Computed values

Task: estimate the r2SCAN result for O8 Ta1 Ti2 Zr1 in P422.
Answer: spectral reflectance at 589 nm 17.47 %, refractive index at 589 nm 2.433, extinction coefficient κ (λ = 589 nm) 0.074, refractive index at 193 nm 2.932 and extinction coefficient κ (λ = 193 nm) 1.663

Task: estimate the DD-r2SCANH result for C3H6N10O3 in P1 (4 GPa).
Answer: calculated electronic band gap 2.99 eV

Task: estimate the HSE06 result for ordered RbGeP0.5As0.5 in P3m1.
Answer: calculated minimum direct band gap 0.970 eV

Task: estimate the PBEsol result for H7 K3 Si1 in P4/mbm.
Answer: cell volume per atom 13.3 A^3/atom

Q: What does PBEsol+DMFT give for C4 Ta1 Ti2 V3 in P-3m1 (12 GPa)?
A: The largest persistent d-electron local moment in the paramagnet is 0.486 Bohr magnetons, the highest instantaneous on-site magnetic moment of the d electrons is 1.835 Bohr magnetons and the quasiparticle mass enhancement 1/Z is 1.434.

Q: What does r2SCAN give for BaGe3S4 in Cmmm?
A: The calculated minimum direct band gap is 0.686 eV.

Task: estimate the HISS result for C4 Mo1 Ta3 in I4/mmm.
Answer: cell volume per atom 10.7 A^3/atom

Task: estimate the HSE06 result for NbRh4Al in F-43m (on the lattice of NbCo4Al).
Answer: near-Fermi-level density of states (DOS, window half-width ≈ 0.2 eV) 0.497 states/eV per atom, G_VRH 192.6 GPa, Hill-averaged Young's modulus 526.4 GPa, elastic stiffness c11 873.0 GPa, elastic stiffness c12 550.4 GPa and elastic stiffness c44 216.8 GPa

Q: What does r2SCAN+rVV10 give for Mo2 Te8 Ti1 W1 in Imm2 (+1.2% axial strain in the [010] direction)?
A: The distance from molybdenum to the furthest atom in its first coordination sphere is 2.736 Å and the mean strain normal to the load axis is -0.104 %.

Task: estimate the r2SCAN result for ordered InAs0.5Sb0.5 in Aem2.
Answer: crystallographic density Dx 5.578 g/cc, mean nearest-neighbour distance 2.696 Å, cell length a 8.976 Å, lattice parameter b 8.954 Å, c-axis length 12.63 Å and mean distance d_avg of the 4 nearest atoms from the In site 2.744 Å

Q: What does r2SCAN give for Cd6 S2 Se3 Te1 in Pm (-1.6% axial strain in the [001] direction)?
A: The cell length a is 7.528 Å, the lattice parameter b is 4.356 Å, the c-axis length is 10.43 Å, the crystallographic density Dx is 5.357 g/cc, the mean nearest-neighbour distance is 2.605 Å and the d_min(Te–first shell) is 2.778 Å.

Task: estimate the HSEsol result for B3 In1 N2 P2 in Pmm2 (ε_biax = +3% in the (010) plane, all other strains zero).
Answer: absorption edge at α = 10 μm⁻¹ 1.231 eV, spectral reflectance at 589 nm 32.72 %, refractive index at 589 nm 3.076, extinction coefficient κ (λ = 589 nm) 1.294, refractive index at 193 nm 2.337 and extinction coefficient κ (λ = 193 nm) 0.645